DFT results

rev-vdW-DF2 predicts that PbZnSnSe4 (I-4) (remark: doubtful: it includes the strain energy of another functional's geometry) has a formation enthalpy of -0.36 eV/atom.

MACE-MPA-0 (machine-learned potential) predicts that rhombohedral Ag2AuInPd (R3m, #160) has a volume of 18.6 Å³/atom.

GGA-PBEsol gives Ge4S5TeSe2 (Cm) a volume of 20.8 Å³/atom.

rev-vdW-DF2 predicts that TlBiMo2O6 (Pmm2) (-3% biaxial strain in the (100) plane) has a volume of 12.7 Å³/atom.

GGA-PBE predicts that rhombohedral LuNaO2 (R-3m, #166) (remark: without LO-TO splitting) has a maximum zone-center phonon frequency (no LO-TO splitting) of 484 cm⁻¹.

GGA-PBE predicts that monoclinic Al2As5Ga2In (Cm, #8) ([010] axis strained uniaxially by -1%) has an effective mass of electrons of 0.04 m0.

r²SCAN predicts that PbZrO2Se (P4/mmm) (at 10 GPa) (remark: doubtful: the cell may not be fully relaxed) has a calculated lowest direct bandgap of 1.279 eV.

GGA-PBE gives Ti3Mn3Si8 (Pmm2) a highest spin moment of any atom of 1.490 μ_B.

LDA gives monoclinic SSe2 (C2, #5) ((001) in-plane biaxial strain of -2%) a total energy per atom referenced to zero strain of 2.669 meV atom⁻¹ and a mean in-plane normal stress in the tension-positive convention of -0.842 GPa.

LDA predicts that monoclinic HfN4TiZr2 (C2/m, #12) (remark: doubtful: it includes the strain energy of another functional's geometry) has a formation enthalpy of -2.13 eV/atom.

r²SCAN gives tetragonal CN2Nb2Ti (I4mm, #107) (remark: doubtful: it includes the strain energy of another functional's geometry) a formation enthalpy of -1.27 eV/atom.

HSE gives orthorhombic AlAsBiGa (I2_12_12_1, #24) (fixed GaAlAsSb cell) a calculated lowest direct bandgap of 0.889 eV.

When unstrained SnO2 (P42/mnm) is measured, the electron mass is 0.3 m_e (density-of-states). GGA-PBE gives tetragonal rutile tin dioxide (+2.25% shear, axes [100] and [001]) an effective mass of electrons of 0.17 m0.

PBE+D3 predicts that tetragonal Cu3In4Sn (P4mm, #99) (remark: doubtful) has a density of states within about 0.2 eV of the Fermi energy of 0.432 states/eV per atom.

rSCAN predicts that rhombohedral CsS6Te2 (R-3m, #166) (remark: doubtful: it includes the strain energy of another functional's geometry) has a formation enthalpy of 0.01 eV/atom.

Experiment gives Si (Fd-3m) a smallest direct gap of 3.4 eV (300 K). GW (G0W0@LDA) gives diamond cubic silicon (Fd-3m, #227) a calculated lowest direct bandgap of 3.195 eV.